| formula | symmetry | system | method | remark | result |
|---|---|---|---|---|---|
| orthorhombic In2Al2N3As | Cmm2 | - | r2SCAN | without LO-TO splitting | top optical phonon 619 cm-1 |
| B11 TiAg | - | - | r2SCAN | doubtful | mean Fermi velocity 4.530 10⁵ m/s |
| rhombohedral Cs2K2ZnSb2 | R-3m | - | PBEsol | - | lowest optical phonon at the zone centre (negative if imaginary) 25.66 cm⁻¹ |
| tetragonal HfIr2Ga | I4/mmm | biaxial ε_∥ = -2.4%, (001) plane | PET-OMat-S (machine-learned potential) | - | volume 15.5 Å³/atom |
| B20 CrGe | P213 | - | HSE06 | - | computed band gap 0.00 eV |
| HfZrSn2S8 | Cm | - | optB88-vdW | doubtful | mean electron mass 0.59 m_e |
| LaInN | P4/nmm | - | r2SCAN | doubtful | density of states within about 0.2 eV of the Fermi level 0.727 states/eV per atom |
| triclinic Mg4Sn3GeSb8 | P1 | - | PBEsol | - | volume 33.5 Å³/atom |